Simulation summary

clean GaN(10-10) slab, O atom (in OH; bonded to H, and to Ga of the surface) of reacted H2O (split into OH (on Ga) and H (on N)), adsorption density 1.01 nm⁻² | PBEsol ΔSCF on r2SCAN+rVV10 geometries (remark: its lab check passed, but had no case like this; other products may be lower) | EB(O 1s) (adsorbate-free surface E_vac = 0, calibrated to one experimental line): 535.61 eV
fluorinated wurtzite ZnO(10-10) (F coverage 11.9 nm⁻²), surface O atom (bonded to 3 Zn, and to Zr of the adsorbate; 1.7 Å below the adsorbate-free surface's top heavy atom) beside reacted ZrCl4 (split into Cl3F2Zr (with F2 from the slab, on O and Zn) and Cl (on Zn)), adsorption density 0.75 nm⁻² | PBEsol ΔSCF on r2SCAN+rVV10 geometries (remark: its lab check passed, but had no case like this; the surface is metastable, as it has a lower form; other products may be lower) | EB(O 1s) (adsorbate-free surface E_vac = 0, calibrated to one experimental line): 537.46 eV | O 1s BE shift from the substrate signal: 0.27 eV
Al2O3(0001) (α phase, clean surface), surface O atom (bonded to 2 Al, and to Si of the adsorbate; 0.1 Å above the adsorbate-free surface's top heavy atom) beside reacted SiMe2Cl2 (split into C2H6ClSi (on O) and Cl (on Al)), adsorption density 0.73 nm⁻² | PBEsol ΔSCF on r2SCAN+rVV10 geometries (remark: its lab check passed, but had no case like this; other products may be lower) | EB(O 1s) (adsorbate-free surface E_vac = 0, calibrated to one experimental line): 537.03 eV | O 1s BE shift from the substrate signal: 1.57 eV
amorphous Si2N2O terminated with 1.7 NH2, 3.4 OH and 3.4 NH per nm², O atom (in O2; bonded to O; accepting an H bond from N) of reacted O3 (split into O2 (on Si) and H2NO (with NH2 from the slab, with no bond to the surface)), adsorption density 0.85 nm⁻² | r2SCAN ΔSCF on r2SCAN+rVV10 geometries (remark: its lab check passed, but had no case like this; one small patch, and a learned potential made the glass; the surface is metastable, as it has a lower form; other products may be lower; less sure, as electrons probably drifted into a level that the hole pulls down) | EB(O 1s) (adsorbate-free surface E_vac = 0, calibrated to one experimental line): 537.02 eV | O 1s BE shift from the substrate signal: 0.67 eV | relaxation contribution to the O 1s chemical shift with respect to the substrate peak: -0.66 eV
clean Cu(111), O atom (bonded to C, and to 3 Cu of the surface) of intact adsorbed OCH3, adsorption density 1.14 nm⁻² | RPBE ΔSCF on r2SCAN+rVV10 geometries | EB(O 1s) (EF = 0, calibrated to one experimental line): 530.98 eV
α-cristobalite SiO2(101) with 4.9 single silanols per nm², O atom (in C3H9O5Si; bonded to O and Si) of the adsorbed product of the step O-SiMe(OMe)2* + O3 → O-Si(OMe)2(OOOMe)* (earlier: SiMe(OMe)3 binds at O-H and loses OMe as MeOH), coverage 0.61 per nm² | PBEsol ΔSCF on r2SCAN+rVV10 geometries (remark: its lab check passed, but had no case like this; the product may have lower forms; less sure, as electrons probably drifted into a level that the hole pulls down) | EB(O 1s) (adsorbate-free surface E_vac = 0, calibrated to one experimental line): 538.36 eV | O 1s BE shift from the substrate signal: 0.42 eV
hydroxylated β-Ga2O3(010), with 5.8 terminal OH and 5.8 bridging OH per nm², surface O atom (bonded to H and Ga, and to Si of the adsorbate; donating an H bond to Cl; 0.2 Å below the adsorbate-free surface's top heavy atom) beside reacted SiMe3Cl (split into C3H9Si (on O) and Cl (on Ga)), coverage 0.73 per nm² | HSE06 ΔSCF on r2SCAN+rVV10 geometries (remark: its lab check passed, but had no case like this; other products may be lower) | EB(O 1s) (adsorbate-free surface E_vac = 0, calibrated to one experimental line): 538.20 eV | O 1s BE shift from the substrate signal: 2.45 eV
hydroxylated monoclinic HfO2(-111), with 2.3 terminal OH and 2.3 bridging OH per nm², surface O atom (bonded to 3 Hf, and to Si of the adsorbate; 0.9 Å below the adsorbate-free surface's top heavy atom) beside intact adsorbed SiBr4, coverage 0.76 per nm² | r2SCAN ΔSCF on r2SCAN+rVV10 geometries (remark: its lab check passed, but had no case like this; partly dissociated, with a bond stretched by over 18%; at best metastable, as a reacted form is lower) | EB(O 1s) (adsorbate-free surface E_vac = 0, calibrated to one experimental line): 536.00 eV | O 1s BE shift from the substrate signal: 0.79 eV | initial-state term of ΔEB(O 1s) relative to the substrate line: 0.56 eV | relaxation contribution to the O 1s chemical shift with respect to the substrate peak: 0.23 eV
bare hexagonal La2O3(0001) surface, O atom (bonded to C, and to 3 La of the surface) of intact adsorbed Mo(CO)6, adsorption density 0.83 nm⁻² | PBEsol ΔSCF on r2SCAN+rVV10 geometries (remark: its lab check passed, but had no case like this; a bond of the surface opens; a little less sure, as it converged slowly) | EB(O 1s) (adsorbate-free surface E_vac = 0, calibrated to one experimental line): 535.71 eV
O(2×1)/Mo(110) with threefold-hollow adsorption at θ_O = 0.5, surface O atom (bonded to 3 Mo, and to Ti of the adsorbate; 0.1 Å above the adsorbate-free surface's top heavy atom; one of 2 alike) beside reacted Ti(OiPr)4 (split into C9H21O3Ti (on Mo and O) and C3H7O (on Mo)), adsorption density 0.55 nm⁻² | r2SCAN ΔSCF on r2SCAN+rVV10 geometries (remark: its lab check passed, but had no case like this; other products may be lower) | EB(O 1s) (EF = 0, calibrated to one experimental line): 530.56 eV
β-Si3N4(0001) with 6.0 NH2 and 6.0 NH per nm², O atom (in a molecule with no bond to the surface; bonded to C and Si; accepting an H bond from N; one of 3 alike) of intact adsorbed SiPh(OMe)3, coverage 0.67 per nm² | r2SCAN ΔSCF on r2SCAN+rVV10 geometries (remark: its lab check passed, but had no case like this) | EB(O 1s) (adsorbate-free surface E_vac = 0, calibrated to one experimental line): 537.04 eV
clean Pt(111), O atom (in OH; bonded to H, and to 2 Pt of the surface; donating an H bond to O) of reacted H2O2 (split into 2 × OH (on Pt)), adsorption density 0.94 nm⁻² | RPBE ΔSCF on r2SCAN+rVV10 geometries (remark: other products may be lower) | EB(O 1s) (EF = 0, calibrated to one experimental line): 529.94 eV